First-principles data

Within LDA on r2SCAN+rVV10 geometries, an unsupported 8-cation-layer ZrO2 (210) slab cleaved from the antipolar Pbca phase (indices in the a, b, c = 10.1, 5.3, 5.1 Å setting, adsorbate-free) (remark: not checked against measurements) is found to have a γ_surf (mean of both faces) of 1.70 J/m², a ΔE_tot w.r.t. the bulk P21/c phase of 518.4 meV per cation, an energy of the uncleaved crystal above the bulk monoclinic phase (space group P21/c) of 26.4 meV per cation and a magnitude of the vacuum potential step across the slab of 0.00 eV.
Within LDA on r2SCAN+rVV10 geometries, a free-standing (010) film of 6 cation layers cut from monoclinic (P21/c) HfO2 (at -3% biaxial strain, bare) (remark: not checked against measurements) is found to have a γ_surf (mean of both faces, relative to the equally strained crystal) of 1.73 J/m², a relative energy (unstrained monoclinic P21/c bulk taken as zero) of 470.9 meV per cation, a bulk energy change from the unstrained monoclinic (P21/c) phase to the parent crystal at the slab's strain of 25.3 meV per cation and a magnitude of the vacuum potential step across the slab of 0.00 eV.
the CuAl(310) surface (No. 12) (outer planes as cut: Cu/Al2/Al/Cu at depths of 0.0/0.4/0.5/0.9 Å, axes: 12.1 × 4.1 × 6.9 Å) was studied in rev-vdW-DF2 (remark: not checked against measurements), where its γ_surf (at mid-range chemical potentials) equals 1.55 J/m², its γ_surf (Al-poor limit) equals 1.56 J/m² and its γ_surf (Al-rich limit) equals 1.53 J/m².
Within RPBE//rev-vdW-DF2, the (110) surface of TiSi (Pnma) (outer planes as cut: Si/Si/Ti/Ti at depths of 0.0/0.3/0.7/1.2 Å, axes: 6.5 × 3.6 × 5.0 Å) (remark: not checked against measurements) is found to have a γ_surf (at mid-range chemical potentials) of 1.73 J/m².
Within RPBE//rev-vdW-DF2, the (111) facet of Ni2Si (dinickel silicide) (No. 62) (outer planes as cut: Ni2/Si/Si/Ni at depths of 0.0/0.2/0.4/1.0 Å, axes: 5.0 × 3.7 × 7.0 Å) (remark: not checked against measurements) is found to have a γ_surf (at mid-range chemical potentials) of 1.86 J/m².
Within PBEsol on r2SCAN+rVV10 geometries, the 4-cation-layer rutile (P42/mnm) TiO2(110) slab in vacuum (2×1 supercell, 2 NH3 adsorbed on each surface per 38 Å² cell) (remark: not checked against measurements) is found to have a γ_surf (mean of both faces, relative to the crystal and free NH3 at 0 K) of -0.08 J/m² and a ΔE per adsorbed NH3 with respect to the clean film (negative when adsorption is favored) of -0.720 eV.
Within r2SCAN+rVV10//rev-vdW-DF2, the (001) facet of HfSi (hafnium monosilicide) (No. 62) (outer planes as cut: Si/Hf/Hf/Si at depths of 0.0/0.1/1.4/1.5 Å, axes: 6.9 × 3.8 × 5.2 Å) (remark: not checked against measurements) is found to have a γ_surf of 2.71 J/m².
The (021) facet of ZrSi2 (zirconium disilicide) (No. 63) (outer planes as cut: Si/Si/Si/Si at depths of 0.0/0.4/1.3/1.6 Å, axes: 3.7 × 14.8 × 3.7 Å) was studied in rev-vdW-DF2 (remark: not checked against measurements; the surface reconstructs far from this termination), where its γ_surf (at mid-range chemical potentials) equals 2.09 J/m², its γ_surf (Si-poor limit) equals 2.15 J/m² and its γ_surf (Si-rich limit) equals 2.04 J/m².
Within r2SCAN+rVV10, the 6-cation-layer rutile (P42/mnm) SnO2(101) slab in vacuum (1 × (O → 2 F) per face per cell, cell area 27 Å²) (remark: not checked against measurements) is found to have a γ_surf (mean of both faces, relative to the crystal and free HF and H2O at 0 K) of 0.78 J/m², an energy relative to the bulk rutile (P42/mnm) phase and free HF and H2O at 0 K of 221.3 meV per cation, an energy of the exchange reaction between the bare film and HF, evolving H2O, per O replaced by 2 F (negative if exothermic) of -1.950 eV, a magnitude of the vacuum potential step across the slab of 0.00 eV and an ionisation energy change ΔIE from the bare film (bulk band-edge reference, two-face average) of 1.32 eV.
The (110) surface of TiSi2 (Fddd) (outer planes as cut: Si2/Ti2/Si2/Si2 at depths of 0.0/0.7/1.4/2.1 Å, axes: 4.8 × 8.3 × 8.5 Å) was studied in rev-vdW-DF2 (remark: not checked against measurements), where its γ_surf equals 2.40 J/m².
Within one-shot HSE06 on r2SCAN+rVV10 orbitals and geometries, a free-standing (110) film of 4 cation layers cut from rutile (P42/mnm) GeO2 (2×1 cell, with 1 NH3 taken up on each face per 36 Å² cell) (remark: not checked against measurements) is found to have a γ_surf (mean of both faces, relative to the crystal and free NH3 at 0 K) of 0.40 J/m², an E − E(bulk P42/mnm rutile + free NH3) at 0 K of 110.9 meV per cation and a ΔE per adsorbed NH3 with respect to the clean film (negative when adsorption is favored) of -1.408 eV.
Within r2SCAN+rVV10, a free-standing β-Ga2O3 (010) slab (C2/m phase) with 10 cation layers (reference cell for hkl: 12.2 × 3.0 × 5.8 Å, O → NH substitutions per face: 3 per 69 Å²) (remark: not checked against measurements) is found to have a γ_surf (mean of both faces, relative to the crystal and free NH3 and H2O at 0 K) of 2.10 J/m², an energy relative to the bulk β (C2/m) phase and free NH3 and H2O at 0 K of 452.3 meV per cation and a reaction energy relative to the bare film per O replaced by NH, with NH3 consumed and H2O released (negative if favorable) of 0.454 eV.
Within PBEsol on r2SCAN+rVV10 geometries, a free-standing (010) slab of polar orthorhombic (Pca21) Hf0.5Zr0.5O2 with 6 cation layers (P ∥ c, alternating Hf/Zr planes, 2 HCl(ads)/27 Å² on each face) (remark: not checked against measurements) is found to have a γ_surf (mean of both faces, relative to the crystal and free HCl at 0 K) of -0.29 J/m², an energy with respect to the bulk monoclinic (P21/c) phase and isolated HCl at 0 K of -25.0 meV per cation, an energy of the uncleaved crystal above the bulk monoclinic phase (space group P21/c) of 55.2 meV per cation and a ΔE per adsorbed HCl with respect to the clean film (negative when adsorption is favored) of -1.737 eV.
Within r2SCAN+rVV10 on rescaled PBEsol geometries, the (6 -1 1)-oriented surface of NiAl (nickel monoaluminide) (No. 221) (unreconstructed, vicinal to Al-ended (100), second lowest-energy edge termination in PBEsol at midway chemical potentials, whose least coordinated atom is Al with 6 neighbours, stoichiometric) (remark: not checked against measurements) is found to have a γ_surf (chemical potentials midway between the pure elements' limits) of 2.44 J/m².
Within PBEsol on r2SCAN+rVV10 geometries, the 8-cation-layer free-standing (-201) slab of C2/m θ-Al2O3 (indices in the a, b, c = 11.8, 2.9, 5.6 Å setting, adsorbate-free) (remark: not checked against measurements) is found to have a γ_surf (mean of both faces) of 1.30 J/m², an energy relative to the bulk α (corundum, R-3c) phase of 302.7 meV per cation, an energy of the crystal that it was cut from relative to the bulk α (corundum, R-3c) phase of 94.7 meV per cation and a magnitude of the vacuum potential step across the slab of 0.00 eV.
a free-standing (110) film of 7 cation layers cut from zinc blende (F-43m) AlN (indexed on a 4.4 × 4.4 × 4.4 Å cell, bare) was studied in HSE06 on r2SCAN+rVV10 geometries (remark: not checked against measurements), where its γ_surf (mean of both faces) equals 2.46 J/m², its formation energy E_f with respect to bulk wurtzite (P63mc) equals 640.6 meV per cation, its energy of the crystal that it was cut from relative to the bulk wurtzite (P63mc) phase equals 51.5 meV per cation and its magnitude of the vacuum potential step across the slab equals 0.00 eV.
Within RPBE on rescaled PBEsol geometries, the (223) facet of Cu (copper) (No. 225) (off-cut from (111), not reconstructed) (remark: not checked against measurements) is found to have a γ_surf of 1.21 J/m². Measurements on Cu (Fm-3m) find a mean surface energy of 1.65 J/m².
Within LDA on r2SCAN+rVV10 geometries, the 7-cation-layer free-standing (110) slab of NaCl-type ZnO (Fm-3m) (clean surface) (remark: not checked against measurements; it may have no barrier to the lower form; only metastable) is found to have a γ_surf (mean of both faces) of 1.84 J/m², a formation energy E_f with respect to bulk wurtzite (P63mc) of 638.0 meV per cation and a magnitude of the vacuum potential step across the slab of 0.00 eV.
Within optB88-vdW//rev-vdW-DF2, the WAl5(10-11) surface (No. 182) (outer planes as cut: Al/Al/Al/Al at depths of 0.0/0.3/0.6/0.9 Å, number 2 by rising energy of 2 such terminations, which differ deeper down) (remark: not checked against measurements) is found to have a γ_surf (at mid-range chemical potentials) of 1.48 J/m².
Within LDA on r2SCAN+rVV10 geometries, an unsupported w-GaN(10-10) film (P6_3mc, 3 cation layers) (clean surface) (remark: not checked against measurements) is found to have a γ_surf (mean of both faces) of 1.89 J/m², a formation energy E_f with respect to bulk wurtzite (P63mc) of 648.6 meV per cation and a magnitude of the vacuum potential step across the slab of 0.00 eV.
Within r2SCAN+rVV10//rev-vdW-DF2, the (100) facet of IrSi (iridium monosilicide) (No. 62) (outer planes as cut: Si/Ir2/Si/Si at depths of 0.0/1.0/2.0/2.8 Å, axes: 5.6 × 3.3 × 6.3 Å) (remark: not checked against measurements) is found to have a γ_surf of 3.04 J/m².
The (110) facet of RhSi (rhodium monosilicide) (No. 62) (outer planes as cut: Si/Rh2/Si/Si at depths of 0.0/0.5/1.0/1.4 Å, axes: 5.6 × 3.1 × 6.4 Å) was studied in optB88-vdW//rev-vdW-DF2 (remark: not checked against measurements), where its γ_surf equals 2.05 J/m².
The (111) facet of Ir (iridium) (No. 225) (without surface reconstruction) was studied in LDA on rescaled PBEsol geometries (remark: not checked against measurements), where its γ_surf equals 2.81 J/m².
The (100) facet of RuAl (ruthenium monoaluminide) (No. 221) (outer planes as cut: Al/Ru/Al/Ru at depths of 0.0/1.5/3.0/4.5 Å) was studied in r2SCAN+rVV10//rev-vdW-DF2 (remark: not checked against measurements), where its γ_surf (at mid-range chemical potentials) equals 1.89 J/m².
The (211) surface of Rh (Fm-3m) was studied in r2SCAN+rVV10//rev-vdW-DF2 (remark: not checked against measurements), where its γ_surf equals 3.03 J/m².
Within r2SCAN+rVV10 on rescaled PBEsol geometries, the (433) facet of Mo (molybdenum) (No. 229) (off-cut from (211), not reconstructed) (remark: not checked against measurements) is found to have a γ_surf of 3.60 J/m². Experimentally, Mo (Im-3m) has a mean surface energy of 1.96 J/m² (solid at melting point).
The (3 2 -1)-oriented surface of WSi2 (tungsten silicide) (C11b structure, unreconstructed, vicinal to (110), second lowest-energy edge termination in PBEsol at midway chemical potentials, whose least coordinated atom is Si with 5 neighbours, with 1 more Si atom per period than the crystal and its terraces would have) was studied in LDA on rescaled PBEsol geometries (remark: not checked against measurements), where its γ_surf (chemical potentials midway between the pure elements' limits) equals 2.73 J/m².
The (100) surface of RhAl (Pm-3m) (outer planes as cut: Al/Rh/Al/Rh at depths of 0.0/1.5/3.0/4.5 Å) was studied in optB88-vdW//rev-vdW-DF2 (remark: not checked against measurements), where its γ_surf (at mid-range chemical potentials) equals 2.70 J/m².
The (701) facet of Al (aluminium) (No. 225) (off-cut from (100), not reconstructed) was studied in PBEsol (remark: not checked against measurements), where its γ_surf equals 1.16 J/m². Experimentally, Al (Fm-3m) has a mean surface energy of 1.14 J/m² (in ultra high vacuum or helium).